First-principles data

1. sapphire (Al2O3), point defect K(i): DD-RSH-CAM (remark: a lower state may be missing; the carriers may be the host's own; a further charge may be stable; this method missed its lab check) most positive stable charge 1 e, lowest stable net charge 0.00 e
2. reaction Mo((CH3)3CN)2(N(CH3)2)* → Mo((CH3)3CN)(N(CH3)2)* + (CH3)3CN* on Mo(321): harmonic transition-state theory on rev-vdW-DF2 (remark: this method missed its lab check on barriers; a ligand is bound by another atom than usual) log10 of the reverse reaction rate per site in s⁻¹ at unit coverages and 300 °C 0.2
3. AlMe2(OiPr) adsorbed on Si(100)-(2×1), with one F on each dimer atom, coverage 0.85 per nm², reacted: AlC5H13OF (with F from the surface, on Si): HSE06-D3//r2SCAN+rVV10 (remark: not checked against measurements; counts from the monomer, though the vapour can be largely dimers; other products may be lower) reactive adsorption energy from the gas (negative if exothermic) -1.97 eV
4. the gas-phase dissociation InMe2(OMe) → InMe(OMe) + CH3: ωB97M-V//ωB97X-D3(BJ) (remark: not checked against measurements) bond dissociation energy (BDE) at 0 K 2.67 eV
5. atomic O adsorbed on W(110), with half a layer of O in threefold hollows (2×1), coverage 0.88 per nm²: RPBE (remark: a bond of the surface opens) shortest O-W bond length between adsorbate and surface 2.06 Å
6. an O vacancy holding one H in amorphous In-Ga-Zn oxide (In:Ga:Zn = 1:4:1), mean over sites: HSE06 (relaxed in HSE06) (remark: a learned potential made the glass; not checked against measurements; leaves out levels buried in the valence band, so may be too shallow; some of its traps are shallow in r2SCAN, and may ionise in a larger cell) occupied Kohn-Sham defect level with respect to the conduction band edge, charge -1 -1.28 eV
7. single H atom on AlN(0001) whose outermost Al atoms carry OH (75%) and H2O (25%), areal density of adsorbates: 1.00 nm⁻²: rev-vdW-DF2//r2SCAN+rVV10 (remark: not checked against measurements; a self-trapped state could be lower; the gap nearly closes, so it's sensitive to the cell and method; the slab has an unscreened polarization field; the surface is metastable, as it has a lower form; a bond of the surface opens) E_ads (negative for stable adsorption) -0.91 eV, E_ads (vs. ½ H2) 1.52 eV
8. amorphous Ga-Zn oxide (Ga:Zn = 1:1), O atom (neighbours Ga at 1.84 Å (which has 4 O), Ga at 1.86 Å (4 O), Ga at 1.94 Å (3 O); 3.18 Å from the defect) at an O vacancy (charge 0; the missing O was bonded to 2 Ga and 1 Zn; nearest metals Zn at 1.6 Å, Ga at 1.6 Å, Ga at 2.7 Å, Zn at 3.7 Å and Ga at 3.7 Å): HSE06 on r2SCAN geometries (remark: such values missed their lab check; a learned potential made the glass) ¹⁷O C_Q 5.31 MHz, quadrupole asymmetry parameter η 0.34
9. orthorhombic NiSi (nickel silicide) (Pnma, #62), point defect Co(Si), chemical potentials bounded by the elemental phases or spontaneous vacancy formation, competing compounds not considered: PBEsol on r2SCAN geometries (remark: not checked against measurements) Co impurity formation energy in the Ni-rich limit, referenced to bulk Co 0.92 eV, Co impurity formation energy in the Si-rich limit, referenced to bulk Co 2.10 eV
10. 5-atom Ta cluster on bare β-Mo2N(001), unreacted on the surface: RPBE (remark: the same calculation in r2SCAN+rVV10 missed its lab check; rests on an intact structure that is metastable against reacting with the surface) energy of the heaped or upright form less the flat-lying form -0.32 eV
11. Nb (Im-3m), Sn on Nb's site: r2SCAN meta-GGA (remark: the same calculation in PBEsol missed its lab check) relaxation volume ΔV_rel 2.9 Å3, strain derivative of the formation energy under tensile biaxial strain in the (110) plane -15 meV/%, slope of defect formation energy vs. axial tensile strain, uniaxial stress in the [100] direction -10 meV/%
12. 4H-polytype SiC, (0001) surface with bilayer steps, remaining dangling bonds terminated by H, reaction CH3Cl(g) → CH3* + Cl* (dissociative adsorption; CH3 goes to the C atom and Cl to the Si atom) at an atom of a step's edge and a top atom bonded to it (bare C and bare Si), 2.62 nm² slab cell: rev-vdW-DF2//r2SCAN+rVV10 (remark: r2SCAN+rVV10 missed its lab check on barriers) ΔE‡ (from the adsorbed state) 0.73 eV, E_TS relative to separated reactants -0.02 eV, barrier for the reverse reaction 3.52 eV
13. amorphous phase of In-Ga-Zn-O with 1:1:2 cation stoichiometry, In atom (neighbours O at 2.09, 2.14, 2.14, 2.14, 2.27 and 2.59 Å; nearest metal In at 3.03 Å; 3.8 Å from the defect) at an O vacancy (charge +1; the missing O was bonded to 1 In, 1 Ga and 2 Zn; nearest metals Zn at 1.8 Å, Zn at 2.1 Å, In at 2.1 Å, Ga at 2.4 Å and Zn at 3.5 Å): r2SCAN meta-GGA (remark: not checked against measurements; a learned potential made the glass; it may ionize in a larger cell; this method's Ga and In couplings were 30 to 70% too small in two measured radicals; the isotropic part lacks core polarization; this form is never the stable one in HSE06) isotropic hyperfine constant A_iso of ¹¹⁵In 106 MHz, smallest-magnitude eigenvalue of the In-115 hyperfine matrix 105 MHz, intermediate-magnitude principal value of the ¹¹⁵In hyperfine tensor 106 MHz, ¹¹⁵In A-tensor principal value (largest by absolute value) 108 MHz
14. monoclinic ZrO2, point defect Ga(Zr): DD-RSH-CAM (remark: a charge may not be stable; this method missed its lab check) transition level ε(3-/-) measured from the VBM 5.99 eV, transition level ε(3-/-) measured down from the CBM 0.29 eV
15. wurtzite Al0.75Sc0.25N with substitutional Hf (8.33% of cations) and substitutional C (8.33% of anions), zero pressure, one Al32Sc12Hf4C4N44 SQS: HSE06 hybrid DFT v_L along c at constant D 8.14 km/s
16. third transition state in the aqueous cleavage of the Si-O bond of Si(NH2)3-OSiH3 (a cluster model of silicon oxynitride) by water (helped by H3PO4), 3 further explicit waters, etchant at 1 mol/L, associative path; at this point: 2 H transfers: ωB97M-V/SMD//B3LYP-D4 Wiberg bond index of the Si–O bond to the leaving group 0.61, central Si atomic charge (IAO) 1.79 e, charge of the departing O atom in the intrinsic atomic orbital basis -1.03 e
17. carbon on oxygen's site with extra hydrogen near the interface of amorphous SiO2 on amorphous InGaZnO4, model 2, 1.7 Å from interface 1 on the amorphous SiO2 side: HSE06 hybrid DFT (remark: one site in one model; this method missed its lab check) isotropic C-13 hyperfine coupling of the atom with the largest spin density, charge state 0 67.2 MHz
18. NiCl2(10-14), reaction Ni(HCOO)2* → Ni vacancy + Ni(HCOO)2(g) at a top Ni atom (originally bonded to 5 Cl), 1.44 nm² cell: RPBE//r2SCAN+rVV10 (remark: not checked against measurements; another spin state is close in energy) energy change on desorption of the etch product 0.74 eV
19. isolated Ar⁰–Cd⁰ atom pair, lowest electronic state found, interaction energy divided by the bare nuclear Coulomb repulsion: scalar-relativistic r2SCAN (remark: not checked against measurements) screening function at r = 0.7 Å 0.0306, screening function at r = 0.8 Å 0.0209, screening function at r = 0.9 Å 0.0147, screening function at r = 1 Å 0.0106, screening function at r = 1.1 Å 0.00785, screening function at r = 1.2 Å 0.00586
20. bare (111) face of platinum, reaction [C6H15O3Si]* + MoO2Cl2 → Cl* + [C6H15O3Si]MoO2Cl* at a full inhibitor layer of trimethoxy(propyl)silane (bound by Si(nPr)(OMe)3 → SiC6H15O3* + ½ H2; 1.8 per nm²), lateral cell area: 1.67 nm²: r2SCAN+rVV10 (remark: not checked against measurements; the top may be a constrained point on the way into the layer) E_TS relative to the separated reactants -0.40 eV
21. reaction IrHF5* + H* → IrF5* + H2* on the Al/Ir-terminated IrAl(110) surface: RPBE//rev-vdW-DF2 (remark: this method puts whole depositions too far uphill) ΔE_rxn (species adsorbed separately) 0.08 eV
22. B monomer on Ir(111): r2SCAN+rVV10 (remark: not checked against measurements) atomic adsorption energy with respect to the isolated atom (negative means binding) -6.656 eV
23. cubic Cu-Zn compound CuZn (Pm-3m, #221), slip by 1/2[11-1] on the (112) plane: r2SCAN meta-GGA magnitude of the slip displacement vector 2.528 Å
24. electron-induced dipolar dissociation (DD) of an isolated WCl molecule into W⁺ and Cl⁻: CCSD(T)//ωB97X-D3(BJ) (remark: not checked against measurements; includes a large, rough spin-orbit shift) 0 K thermochemical threshold energy 8.26 eV